Task: estimate the r2SCAN+U result for orthorhombic Ru<sub>2</sub>WO<sub>6</sub> (Pmn2<sub>1</sub>).
Answer: density 8.07 g/cm³ and energy above competing phases 27 meV/atom

Q: What does r2SCAN+rVV10 give for monoclinic Sc<sub>4</sub>Se<sub>5</sub> (C2/m)?
A: The net moment is 0.0 μB/atom.

Q: What does r2SCAN give for Zn2TiO4 (P4322)?
A: The density is 5.34 g/cm³, the energy above competing phases is 13 meV/atom and the cohesive energy is 5.07 eV/atom.
When Zn2TiO4 (spinel, Fd-3m) is measured, the density is 5.33 g/cm³ (X-ray density).

Task: estimate the r2SCAN result for tetragonal LiAgGeO<sub>2</sub> (P4<sub>2</sub>/mnm).
Answer: net moment 0.0 μB/atom

Q: What does r2SCAN give for orthorhombic HfTi<sub>3</sub>N (Pmn2<sub>1</sub>)?
A: The net moment is 0.0 μB/atom.

Q: What does r2SCAN give for the (11-20) surface of trigonal BeSiN<sub>2</sub> (beryllium silicon nitride) (P3m1)?
A: The surface energy is 1.7 J/m2.

Q: What does HSE06 give for tetragonal LiMgZnCoMn<sub>2</sub>O<sub>8</sub> (P4<sub>3</sub>)?
A: The energy of formation is -1.9 eV/atom.

Q: What does HSE06 give for rhombohedral LiRuO<sub>3</sub> (R3c)?
A: The largest atomic moment is 1.44 μB, the magnetisation is 0.00 T and the lead of parallel spins over the best other order is -141 meV per magnetic atom.

Task: estimate the r2SCAN result for hexagonal Mn<sub>2</sub>Co<sub>3</sub>NiSi<sub>3</sub> (P6<sub>3</sub>/mcm).
Answer: volume 11 Å³/atom

Task: estimate the HSE06 result for Li2Se2O7 (P-1).
Answer: calculated least direct gap 5.56 eV, density 3.05 g/cm³ and energy above competing phases 43 meV/atom

Task: estimate the r2SCAN+rVV10 result for monoclinic Si<sub>2</sub>Sb<sub>3</sub> (C2/c).
Answer: net moment 0.0 μB/atom

Task: estimate the r2SCAN+rVV10 result for trigonal SrPb3YbSnTe6 (No. 156).
Answer: volume 34 Å³/atom